Simulation summary

crystal & space group & case & method & remark & ΔE$_{sub}$ [eV] \\
\hline
Li2SrGeS4 & I-42m & Al substituting for Ge, under +0.8% of biaxial strain in the (001) plane, 1 in 4 & PET-MAD-S 1.6 (machine-learned potential) & - & -1.04 \\
NaLiHg & P-6m2 & Ag-for-Li substitution, 1 in 12 & DFT (PBE) & doubtful & 0.06 \\
Zr3O & R-3c & C substituting for O, 1 in 8 & DFT (PBE) & - & 3.77 \\
TaW$_{2}$Si$_{6}$ & C2/m & vanadium-for-Ta substitution, 1 in 5 & DFT (PBEsol) & - & -0.01 \\
ordered PtS$_{0.6}$Se$_{1.4}$ & P3m1 & As-for-Se substitution (site 6 of 7), 1 in 21 & rev-vdW-DF2 & - & 0.14 \\
CuAu-I ordered In$_{0.5}$Ga$_{0.5}$As & - & Pb-for-Ga substitution, 1 in 8 & AM05 & doubtful: it includes the strain energy of another functional's geometry & 1.33 \\
ordered GeS$_{0.25}$Se$_{0.5}$Te$_{0.25}$ & Pm & Sb-for-Se substitution (site 1 of 2), 1 in 8 & r2SCAN+rVV10 & doubtful: it includes the strain energy of another functional's geometry & 1.64 \\
CaCdC$_{2}$O$_{6}$ & R-3 & Si-for-C substitution, 1 in 8 & vdW-DF-cx & doubtful: it includes the strain energy of another functional's geometry & -1.95 \\
Ge$_{2}$Si & P3m1 & As-for-Si substitution (site 1 of 2), under +4.5% of biaxial strain in the (0001) plane ({111} on the underlying cubic axes), 1 in 8 & rSCAN & doubtful: it includes the strain energy of another functional's geometry & 0.11 \\
AlB2-type YB$_{2}$ & - & Sc-for-Y substitution, 1 in 8 & WC & doubtful: it includes the strain energy of another functional's geometry & -0.46 \\
HfC & P6$_{3}$mc & N-for-C substitution (5-fold site), 1 in 16 & PET-OMat-S (machine-learned potential) & doubtful: it relaxed to a cell whose proportions differ from the given one's by over 8% & -2.68 \\
orthorhombic Ba2SiO4 & Pnma & Sn substituting for Si, 1 in 4 & optB86b-vdW & doubtful: it includes the strain energy of another functional's geometry & 5.69 \\